With r2SCAN molecular dynamics, we obtain for one impact of a neutral 35 eV Ar atom on bare Cu(111) slab (impact along the surface normal, target point offset 0.1 Å from the highest Cu, lateral distances 0.10 Å to top Cu and 1.36 Å to subsurface Cu (2.1 Å deep), substrate temperature 0 K) (remark: not checked against measurements; one trajectory, not a mean) a kinetic energy of the reflected argon atom of 4.05 eV, a kinetic energy of reflected argon normalised to its impact energy (E/E$_0$) of 11.6 %, a θ$_f$ (scattered Ar, from normal) of 16 ° and a lab-frame scattering angle of reflected Ar w.r.t. its incident direction of 164 °.
Calculations on one impact of a neutral 25 eV Ar atom on structurally rearranged amorphous Si$_3$N$_4$ surface bearing NH$_2$ and NH groups (incident along the normal, on a line that passes 1.32 Å from N 3.1 Å below the top and 1.86 Å from N 2.8 Å below the top, slab at 0 K) with r2SCAN molecular dynamics (remark: not checked against measurements; one trajectory, not a mean; a learned potential made the glass) yield a kinetic energy of the reflected argon atom of 3.48 eV, a kinetic energy of reflected argon normalised to its impact energy (E/E$_0$) of 13.9 %, a θ$_f$ (scattered Ar, from normal) of 33 ° and a lab-frame scattering angle of reflected Ar w.r.t. its incident direction of 147 °.
Calculations on one impact of a neutral 15 eV Ar atom on Si(100)-(2×1):Br with one Br per dimer Si atom (incident along the normal, on a line that passes 0.93 Å from Br 2.1 Å above the top and 0.70 Å from Si at the top, slab at 0 K) with r2SCAN molecular dynamics (remark: not checked against measurements; one trajectory, not a mean) yield a kinetic energy of the reflected argon atom of 3.70 eV, a kinetic energy of reflected argon normalised to its impact energy (E/E$_0$) of 24.7 %, a θ$_f$ (scattered Ar, from normal) of 20 ° and a lab-frame scattering angle of reflected Ar w.r.t. its incident direction of 160 °.
Calculations on one impact of a neutral 14 eV Ar atom on graphite(0001) (incident at 60° from the normal, on a line that passes 1.79 Å from C at the top and 1.37 Å from C at the top, slab at 0 K) with RPBE molecular dynamics (remark: not checked against measurements; the slab relaxed to another structure in this functional; one trajectory, not a mean) yield a kinetic energy of the reflected argon atom of 9.64 eV and a kinetic energy of reflected argon normalised to its impact energy (E/E$_0$) of 68.8 %.
With r2SCAN molecular dynamics, we obtain for one impact of a neutral 50 eV Ar atom on HfO$_2$($\bar{1}$11) (monoclinic, clean surface) (incident along the normal, on a line that passes 0.83 Å from O 1.0 Å below the top and 1.46 Å from Hf 1.5 Å below the top, slab at 0 K) (remark: not checked against measurements; one trajectory, not a mean) a kinetic energy of the reflected argon atom of 3.86 eV, a kinetic energy of reflected argon normalised to its impact energy (E/E$_0$) of 7.7 %, a θ$_f$ (scattered Ar, from normal) of 20 ° and a lab-frame scattering angle of reflected Ar w.r.t. its incident direction of 160 °.
With PBEsol molecular dynamics, we obtain for one impact of a neutral 35 eV Ar atom on bare W(110) slab (impact along the surface normal, target point offset 0.1 Å from the highest W, lateral distances 0.10 Å to top W and 1.48 Å to subsurface W (2.1 Å deep), substrate temperature 0 K) (remark: not checked against measurements; one trajectory, not a mean) a kinetic energy of the reflected argon atom of 17.00 eV and a kinetic energy of reflected argon normalised to its impact energy (E/E$_0$) of 48.6 %.
With r2SCAN molecular dynamics, we obtain for one impact of a neutral 25 eV Ar atom on Si0.5Ge0.5(100)-(2×1), with one Cl on each dimer atom (incident along the normal, on a line that passes 0.53 Å from Cl 2.0 Å above the top and 1.22 Å from Ge at the top, slab at 0 K) (remark: not checked against measurements; one trajectory, not a mean) a kinetic energy of the reflected argon atom of 3.65 eV, a kinetic energy of reflected argon normalised to its impact energy (E/E$_0$) of 14.6 %, a θ$_f$ (scattered Ar, from normal) of 48 ° and a lab-frame scattering angle of reflected Ar w.r.t. its incident direction of 132 °.